DFT results

With r²SCAN, we obtain for Zr2AgZn2 (space group P4/mbm) a C11 of 170 GPa, a C12 of 80.0 GPa, a C13 of 101 GPa, a C33 of 138 GPa, a C44 of 87.4 GPa and a C66 of 59.8 GPa.
Calculations on Y4Ni4Ga (space group C2/m) with r²SCAN yield a C11 of 105 GPa, a C12 of 76.3 GPa, a C13 of 75.5 GPa, a C22 of 123 GPa, a C23 of 88.6 GPa and a C33 of 102 GPa.
Calculations on BaBiSbO6 (space group P-31c) with r²SCAN yield a C11 of 185 GPa, a C12 of 94.8 GPa, a C13 of 47.4 GPa, a C33 of 93.1 GPa, a C44 of 32.4 GPa and a C15 of 14.0 GPa.
Calculations on Pd13Ge2 (space group P-1) with r²SCAN yield a C24 of -10.9 GPa, a C25 of 7.0 GPa, a C26 of 10.3 GPa, a C34 of -6.0 GPa, a C35 of -24.5 GPa and a C36 of 9.7 GPa.
With r²SCAN, we obtain for Ba2BiV3O11 (space group P21/c) a C46 of 5.1 GPa.
Calculations on Ba2NiRhSn4 (space group Amm2) with r²SCAN yield a C11 of 95.7 GPa, a C12 of 58.6 GPa, a C13 of 33.5 GPa, a C22 of 103 GPa, a C23 of 37.6 GPa and a C33 of 70.0 GPa.
Calculations on BaAu3Ga (space group I4mm) with r²SCAN yield a C11 of 100 GPa, a C12 of 39.6 GPa, a C13 of 65.3 GPa, a C33 of 99.0 GPa, a C44 of 16.8 GPa and a C66 of 5.1 GPa.
Calculations on ScRh3C (space group Pm-3m) with r²SCAN yield a C11 of 378 GPa, a C12 of 159 GPa and a C44 of 85.9 GPa.
Calculations on Ba5Co5O14 (space group C2) with r²SCAN+U yield a C44 of 40.5 GPa, a C55 of 42.0 GPa, a C66 of 59.2 GPa, a C15 of 0.7 GPa, a C25 of -0.1 GPa and a C35 of -1.7 GPa.
With r²SCAN, we obtain for LiBa5Nb4O15 (space group R-3m) a C11 of 244 GPa, a C12 of 80.0 GPa, a C13 of 74.6 GPa, a C33 of 240 GPa, a C44 of 58.0 GPa and a C14 of 10.8 GPa.
With r²SCAN, we obtain for Ca2PtIrO6 (space group C2/m) a C46 of -5.1 GPa.
With r²SCAN, we obtain for Hf6In2S (space group Fm-3m) a C11 of 172 GPa, a C12 of 85.2 GPa and a C44 of 59.1 GPa.
With r²SCAN, we obtain for Ba2ZnAl4Si3 (space group P-4m2) a C11 of 93.9 GPa, a C12 of 42.7 GPa, a C13 of 40.6 GPa, a C33 of 108 GPa, a C44 of 54.5 GPa and a C66 of 40.0 GPa.
With r²SCAN+rVV10, we obtain for Rb3Sr2NpSe6 (space group C2/m) a C46 of 8.1 GPa.
Calculations on CaV2(PO4)3 (space group C2) with r²SCAN+U yield a C44 of 46.1 GPa, a C55 of 57.9 GPa, a C66 of 62.4 GPa, a C15 of 5.3 GPa, a C25 of -4.4 GPa and a C35 of 2.6 GPa.
Calculations on NbW4Si10 (space group I4/mmm) with r²SCAN yield a C11 of 394 GPa, a C12 of 142 GPa, a C13 of 101 GPa, a C33 of 543 GPa, a C44 of 217 GPa and a C66 of 211 GPa.